Simulation summary

According to PET-OMAD-S (machine-learned potential), hexagonal ZrHfCTe (P-6m2, #187) has a bulk modulus B0 of 141 GPa.
At the PBEsol level, cubic ZnW2S4 (Fd-3m, #227) shows a bulk modulus B0 of 131 GPa.
At the PBEsol level, monoclinic AgYSr2Se4 (P2/m, #10) shows a bulk modulus B0 of 56 GPa.
According to PBEsol, tetragonal RhMoZr2 (P4/mmm, #123) has a bulk modulus B0 of 173 GPa.
According to PET-MAD-S 1.6 (machine-learned potential), cubic HfMgF6 (Fm-3m, #225) has a bulk modulus B0 of 79 GPa.
According to PBEsol, rhombohedral CSi9 (R3m, #160) has a bulk modulus B0 of 99 GPa.
At the PET-MAD-S 1.6 (machine-learned potential) level, hexagonal Al3Mo4 (P6/mmm, #191) shows a bulk modulus B0 of 185 GPa.
According to HSEsol, tetragonal NiCrV4 (P4/mmm, #123) has a bulk modulus B0 of 244 GPa.
According to revPBE0, MgZn2CdTe4 (Pm) has a bulk modulus B0 of 40 GPa.
At the PBEsol level, orthorhombic ZnCuNb (Cmcm, #63) shows a bulk modulus B0 of 169 GPa.
According to MACE-MPA-0+D3(BJ) (machine-learned potential), rhombohedral Ga2Hg2O5 (R3m, #160) has a bulk modulus B0 of 130 GPa.
According to SevenNet-l3i5 (machine-learned potential), trigonal CuPdSb2 (P-3m1, #164) has a bulk modulus B0 of 92 GPa.
According to PET-MAD-S 1.6 (machine-learned potential), rhombohedral Rb3SbF6 (R3, #146) has a bulk modulus B0 of 26 GPa.
At the PBEsol level, tetragonal Ni2YGeP (I4mm, #107) shows a bulk modulus B0 of 147 GPa.
According to PET-OMAD-S (machine-learned potential), rhombohedral SnMgTe2 (R-3m, #166) has a bulk modulus B0 of 45 GPa.
At the PBE0 level, rhombohedral ZnMgNaBO3Br2 (R3, #146) shows a bulk modulus B0 of 34 GPa.
At the EAM (force field) level, tetragonal NiCoMo2Ti8 (I4/mmm, #139) shows a bulk modulus B0 of 134 GPa.
According to MACE-MPA-0 (machine-learned potential), tetragonal NiVEuAs2 (I-4m2, #119) (remark: doubtful: it relaxed to a cell whose proportions differ from the given one's by over 8%) has a bulk modulus B0 of 65 GPa.
At the MACE-MPA-0 (machine-learned potential) level, trigonal Mo2Zr3TiC3 (P3m1, #156) shows a bulk modulus B0 of 148 GPa.
According to PBEsol, orthorhombic InAl2Y6Li3 (Immm, #71) has a bulk modulus B0 of 53 GPa.
According to PBEsol, MnCo4Tl2In (Pmmm) has a bulk modulus B0 of 149 GPa.
According to PET-OMAD-S (machine-learned potential), rhombohedral ordered Be2Si0.5Ge0.5 (R-3m, #166) has a bulk modulus B0 of 90 GPa.
According to rVV10, CoC2N2S2 (P-1) has a bulk modulus B0 of 30 GPa.
At the HSE06+D3(BJ) level, rhombohedral HfOHI (R-3m, #166) shows a bulk modulus B0 of 65 GPa.